gas-phase DEA reaction CF3CH=CHCF3 + e⁻ → CF3CHCHCF2 + F⁻, parent molecule: (E)-1,1,1,4,4,4-hexafluoro-2-butene | CCSD(T)//ωB97X-D3(BJ) (remark: not checked against measurements) | thermochemical threshold at 0 K 1.53 eV
ScNiGe (space group Pnma), r2SCAN structure, axes b < a < c | r2SCAN + spin-orbit coupling + Boltzmann transport with a constant mean free path (remark: not checked against measurements) | transverse orbital magnetoresistance ratio averaged over three axes for field times mean free path of 100 T nm 2.6 % | transverse orbital magnetoresistance ratio averaged over three axes for field times mean free path of 1000 T nm 50 % | longitudinal orbital MR ratio [ρ(B) − ρ(0)]/ρ(0) at Bℓ = 100 T nm, three-axis mean 0.89 % | longitudinal orbital MR ratio [ρ(B) − ρ(0)]/ρ(0) at Bℓ = 1000 T nm, three-axis mean 15 %
clean copper (111) surface, reaction AlMe3 → C3H8Al* + H* (by C-H scission; AlMe3 = trimethylaluminium) at a full inhibitor layer of acetic acid (bound by AcOH → C2H3O2* + ½ H2; 6.7 per nm²), less one molecule per cell,, 1.48 nm² cell | r2SCAN+rVV10 (remark: the inhibitors move aside, over an unknown barrier) | net Bader charge of the reacting Cu atom at the TS 0.17 e | net Bader charge of the reacting C atom at the TS -0.86 e | net Bader charge of the reacting H atom at the TS -0.11 e
the reaction CHOH* → CH* + OH* on Ru/Si-terminated CsCl-type RuSi(110) | harmonic transition-state theory on RPBE//rev-vdW-DF2 | log10 k_f(200 °C) in s⁻¹ 2.9 | log10 k_f(300 °C) in s⁻¹ 4.5 | log10 k_f(400 °C) in s⁻¹ 5.7 | base-10 logarithm of the per-site reverse rate constant in s⁻¹ at 300 °C and unit coverages 1.0